DD-PBE0 on HSE06 geometries run on m-hafnium oxide, Cu_i-Al_Hf associate, charge +1, spin 1/2, about C1 symmetry, nucleus: O with 1 Cu at 1.90 Å, 1 Al at 2.13 Å and 2 Hf at 2.18 to 2.25 Å, 1.9 Å from the atom with the most spin finished: isotropic ¹⁷O hyperfine coupling a = -31.3 MHz, axial ¹⁷O hyperfine coupling b (A∥ = a + 2b) = -17.7 MHz, quadrupole coupling eQVzz/h of ¹⁷O = -3.24 MHz, net spin on the atom (in its Voronoi cell) = 0.098 electrons